DFT results

DFT-LDA predicts that Y₂Ag₂Ga in Cmmm, no. 65 has a N(E) within ~0.2 eV of EF of 0.746 states/eV per atom.
MS0 gives TaTi₅C₃ in R3, no. 146 a N(E) within ~0.2 eV of EF of 0.875 states/eV per atom.
HSE06+D3(BJ) predicts that CuSe in Pmmn, no. 59 has a N(E) within ~0.2 eV of EF of 0.360 states/eV per atom.
r2SCAN+SOC gives AgInS₂ in P3m1, no. 156 a N(E) within ~0.2 eV of EF of 0.139 states/eV per atom.
OFR2 predicts that anti-CdI2-type Ti₂O in P3̄m1, no. 164 (under uniaxial strain of +2% in the [11̄00] direction) has a N(E) within ~0.2 eV of EF of 0.341 states/eV per atom, a mean Fermi velocity ⟨vF⟩ of 3.970 10⁵ m/s, an E(ε) − E(0) of 4.466 meV per atom and an applied uniaxial stress (σ > 0 for tension) of 5.594 GPa.
DFT-LDA predicts that HfRuN in P4/nmm has a N(E) within ~0.2 eV of EF of 0.703 states/eV per atom.
HSE gives HfMoS₂Te₂ in P3̄m1, no. 164 a N(E) within ~0.2 eV of EF of 0.349 states/eV per atom, a spin polarization near the Fermi level of 77.71 % and a largest single-site spin moment (m_max) of 2.037 Bohr magnetons.
LDA (VWN) gives VNb2Mn3 in P4/mmm a N(E) within ~0.2 eV of EF of 0.402 states/eV per atom.
r²SCAN predicts that BeAu2 in I4/mmm has a N(E) within ~0.2 eV of EF of 0.239 states/eV per atom, a mean Fermi velocity ⟨vF⟩ of 11.70 10⁵ m/s, an intraband plasma frequency ωp (isotropic average) of 8.636 eV, an unscreened plasma energy in the basal plane of 8.550 eV, an ωp ∥ c of 8.806 eV and a product of resistivity and electron mean free path, averaged over directions of 8.740 10⁻¹⁶ Ω m².
r2SCAN+D3(BJ) predicts that MgCuO₂ in P4/mmm, no. 123 has a N(E) within ~0.2 eV of EF of 0.170 states/eV per atom and a mean Fermi velocity ⟨vF⟩ of 6.645 10⁵ m/s.
r²SCAN gives VNb₂ in I4/mmm, no. 139 (lattice fixed to that of VMo₂) a N(E) within ~0.2 eV of EF of 1.342 states/eV per atom and a mean Fermi velocity ⟨vF⟩ of 4.563 10⁵ m/s.
GGA-PBEsol predicts that SrCaPt₂Ga in Imm2, no. 44 ((010) in-plane biaxial strain of -1.5%) has a N(E) within ~0.2 eV of EF of 0.394 states/eV per atom, an E(ε) − E(0) of 4.654 meV per atom and an average of the two in-plane principal stresses (tension taken as positive) of -2.280 GPa.
vdW-DF-cx gives Sn₂Se₃ in R3̄m, no. 166 a N(E) within ~0.2 eV of EF of 0.388 states/eV per atom.
r2SCAN+SOC predicts that TaCu2In in Fm-3m (+3% biaxial strain in the (110) plane) has a N(E) within ~0.2 eV of EF of 0.445 states/eV per atom and a mean Fermi velocity ⟨vF⟩ of 3.338 10⁵ m/s.
r²SCAN gives ordered ScSe₀.₅S₀.₅ in R3̄m, no. 166 a N(E) within ~0.2 eV of EF of 0.491 states/eV per atom, a mean Fermi velocity ⟨vF⟩ of 4.110 10⁵ m/s, an intraband plasma frequency ωp (isotropic average) of 3.820 eV, an unscreened plasma energy in the basal plane of 4.332 eV, an ωp ∥ c of 2.499 eV and a product of resistivity and electron mean free path, averaged over directions of 17.64 10⁻¹⁶ Ω m².
GGA-PBEsol predicts that PbRe₂O₆ in P3̄1m, no. 162 has a N(E) within ~0.2 eV of EF of 0.533 states/eV per atom, a spin polarization near the Fermi level of -41.37 % and a largest single-site spin moment (m_max) of 0.484 Bohr magnetons.